Calculations on perovskite-phase SrTiO3 with Hf occupying 4 of the Ti sites in 8 formula units (single SQS, fully relaxed, space group Cc, pseudocubic a ≤ b ≤ c) with r2SCAN+rVV10 (remark: not checked against measurements; the cell is polar, so this may be a frozen ferroelectric's response; omits the quantum motion that keeps real SrTiO3 non-polar; includes local shifts around the defects) yield an ionic polarization from formal charges of 9.0 μC/cm².

Calculations on Mg on Si's site next to a vacancy of O in α-quartz SiO2 [P3221] (charge -2, atom: Mg with 3 O at 1.90 Å, part of the defect) with PBEsol ΔSCF on r2SCAN geometries (remark: such values missed their lab check, which had only other elements; the frozen core may make Mg's shifts 10 to 20% too large) yield a core-level Mg 2p binding-energy shift (relative to Mg on Si's site at charge -2) of 0.26 eV.

Calculations on the gas-phase reaction Si(CH3)3(OCH3) + Si(CH3)(OSiH3)3 → Si(CH3)4 + Si(OCH3)(OSiH3)3 (second reactant: a molecular model of a methyl; surface modeled: a low-k organosilicate) with CCSD(T)//ωB97X-D3(BJ) (remark: not checked against measurements) yield a reaction enthalpy at 298 K of -5.4 kJ/mol.

With r2SCAN-D4/SMD//B3LYP-D4 with no outer waters, we obtain for the aqueous conversion of [Cu(C2O4)(H2O)]⁻ (distorted T-shaped, singlet, ligand bound by 2 carboxyl O) to [Cu(C2O4)(H2O)2]⁻ (T-shaped, singlet, ligand bound by 1 carboxyl O) (balanced by liquid water; ligand, in any protonation state: oxalate) (remark: not checked against measurements) a standard Gibbs energy change at 25 °C of 17.6 kJ/mol.

Calculations on Ga on the As site (Ga_As) in CuAu-type In0.5Ga0.5As (spin magnetic moments of 0 and 1 μB in charge states 0 and -1, respectively) with HISS (remark: this method missed its lab check) yield a transition level above valence band (0/-1) of 0.68 eV and a transition level below conduction band (0/-1) of 0.26 eV.

Calculations on Cu incorporated on the Ga sublattice (Cu_Ga) in GaN (spin magnetic moments of 3 and 2 μB in charge states +1 and 0, respectively) with DD-r2SCAN + one-dimensional multiphonon theory with HSE06 coupling (remark: near or past the s-wave limit, so it only shows fast capture; such values missed their lab check badly, and real capture can be far faster) yield a direct multiphonon capture cross-section at 300 K (hole capture at charge 0) of 6.8e-15 cm².

With B3LYP-D4/C-PCM, we obtain for the second intermediate in the aqueous cleavage of the Ge-O bond of GeF3-OGe(OH)3 (a cluster model of GeO2) by F⁻ (3 further explicit waters, etchant at 1 mol/L, associative path; at this point: adduct) a Ge-O distance (bond to the leaving group) of 1.829 Å.

With transition-state theory on rev-vdW-DF2//r2SCAN+rVV10, we obtain for MoCl5 adsorbed on a full inhibitor layer of aniline (bound by aniline → C6H6N* + ½ H2; 3.4 per nm²), less one molecule per cell, on bare WC(0001), ending in W (0.88 nm² surface unit cell) (remark: not checked against measurements; with estimated vibrations) a Arrhenius activation energy of molecular desorption (400 °C) of 3.33 eV, a log10 of the rate constant of molecular desorption in s⁻¹ (250 °C) of -13.1, a log10 of the rate constant of molecular desorption in s⁻¹ (400 °C) of -5.9 and a log10 of the rate constant of molecular desorption in s⁻¹ (550 °C) of -1.4.

Calculations on SiH2N(CH3)2 bound to the Si-terminated (210) face of TiSi (unit cell with b < c < a) with rev-vdW-DF2 yield a shortest bond from adsorbate N to surface Ti of 2.28 Å, a shortest bond from adsorbate Si to surface Si of 2.32 Å, a shortest bond from adsorbate Si to surface Ti of 2.67 Å, a shortest bond from adsorbate H to surface Ti of 1.98 Å, a C-N bond length within the adsorbate of 1.48 Å and a N-Si bond length within the adsorbate of 1.81 Å.

With LAK on r2SCAN geometries, we obtain for a Ga atom (neighbours O at 1.83, 1.87 and 1.90 Å; H at 1.55 Å; nearest metal Ga at 3.16 Å; 1.55 Å from the defect) at an O vacancy holding two H (charge 0; as two H on metals; the missing O was bonded to 1 In, 2 Ga and 1 Zn; nearest metals Ga at 1.8 Å, Ga at 2.1 Å, In at 2.1 Å, Zn at 2.6 Å and Zn at 3.6 Å) in In-Ga-Zn oxide (amorphous, 1:2:1 metal atomic ratio) (remark: such values missed their lab check; a learned potential made the glass) a quadrupole coupling C_Q of ⁷¹Ga of -21.6 MHz and a field-gradient asymmetry η of 0.21.

Calculations on gaseous Mo(NtBu)2(NMe2)2 (name: bis(tert-butylimido)bis(dimethylamido)molybdenum) with binary-encounter-Bethe (BEB) theory on Hartree-Fock orbitals with an ωB97M-V threshold (remark: not checked against measurements; Hartree-Fock's electronic state may differ from DFT's) yield an electron-impact ionization rate coefficient (Maxwellian electrons, kT = 2 eV) of 1.4e-15 m³/s, an electron-impact ionization rate coefficient (Maxwellian electrons, kT = 3 eV) of 9.1e-15 m³/s, an electron-impact ionization rate coefficient (Maxwellian electrons, kT = 5 eV) of 5.6e-14 m³/s and an electron-impact ionization rate coefficient (Maxwellian electrons, kT = 10 eV) of 3e-13 m³/s.

Calculations on Si3H8 adsorbed on amorphous Al2O3 with 7.2 OH/nm² (A = 1.11 nm², P = 10 Pa) with transition-state theory on HSE06-D3(BJ)//r2SCAN+rVV10 (remark: not checked against measurements; includes a surface proton's move; one patch of a glass that a learned potential made; the slab has a lower form) yield a log10 of the equilibrium fractional coverage by the intact molecule, ignoring reactions (250 °C) of -4.3.